Calculated properties

| compound | space group | system | method | remark | result | measured |
|---|---|---|---|---|---|---|
| MgAl2HfO6 (magnesium aluminum hafnium oxide) | No. 123 | - | DFT-PBEsol | - | formation energy per atom -2.78 eV per atom | - |
| InGaN2 (indium gallium nitride) | No. 156 | -0.5% [11-20] uniaxial strain | PBEsol+D3(BJ) | - | mean atomic volume 13.3 A^3/atom | - |
| bcc bismuth | - | - | SCAN | - | electronic density of states near the Fermi level (within about 0.2 eV) 0.621 states/eV per atom; mean magnitude of the group velocity on the Fermi surface 14.06 10⁵ m/s | - |
| CaSe | Fm-3m | on the lattice of CaS | hybrid DFT (HSE06) | - | calculated smallest direct gap 3.932 eV | unstrained CaSe (NaCl structure, Fm-3m): smallest direct gap 4.9 eV (2 K, at X) |
| Sc2Ru3Co3C2 (scandium ruthenium cobalt carbide) | No. 115 | - | PET-OMat-S (machine-learned potential) | - | bulk modulus B 210 GPa | - |
| LiV2O4 (lithium vanadium oxide) | No. 227 | -1.5% [001] uniaxial strain | DFT-PBEsol | - | volumetric mass density 4.267 g/cm³; mean nearest-neighbour (NN) spacing 1.912 Å; shortest center-to-vertex distance in the V coordination polyhedron 1.953 Å; first-shell V bond distance (max.) 1.962 Å; mean transverse normal strain 0.491 % | - |
| SrPbTi2O6 (strontium lead titanium oxide) | No. 44 | - | r2SCANh | - | calculated smallest direct gap 3.449 eV | - |
| tetragonal yttrium oxychloride | No. 129 | +1.5% (110) biaxial strain | DFT-PBE | - | static dielectric constant 23.4 | - |
| HfSiO4 | Cmmm | +3% shear strain between [010] and [100] | DFT-PBE | - | electron band mass 0.53 m₀ | - |
| CdHgZn2Se4 (cadmium mercury zinc selenide) | No. 156 | P3m1 ordering, 30% unlike pairs | Stillinger-Weber (force field) | - | mean atomic volume 25.2 A^3/atom | - |
| Sr2ZrTiO6 (strontium zirconium titanium oxide) | No. 38 | - | SevenNet-0+D3(BJ) (machine-learned potential) | - | arithmetic mean of the Voigt and Reuss shear moduli 45.07 GPa; modulus of elasticity (Hill average) 121.2 GPa; Poisson's ratio from the Hill-averaged bulk and shear moduli 0.345; longitudinal wave speed cL in a polycrystal 6.156 km s⁻¹; speed of sound (shear waves, polycrystal) 2.993 km s⁻¹; Debye temperature ΘD from the average sound velocity 420.0 K | - |
| cubic lanthanum cobalt oxide | - | P = 3 GPa | rSCAN | - | highest spin moment of any atom 0.000 μB | - |
| Nb-Mo compound Nb2Mo | No. 164 | - | optB88-vdW | - | electronic density of states near the Fermi level (within about 0.2 eV) 0.794 states/eV per atom | - |
| Mg2TiHfO6 (magnesium titanium hafnium oxide) | No. 146 | - | DFT-PBE | doubtful | electron band mass 4.04 m₀ | - |
| YGaInN3 (yttrium gallium indium nitride) | No. 156 | with the lattice vectors of YScInN3 | r2SCAN+rVV10 | - | calculated bandgap 1.30 eV | - |
| A15 Ta3Ge | Pm-3n | - | DFT (LDA) | - | electronic density of states near the Fermi level (within about 0.2 eV) 1.147 states/eV per atom | - |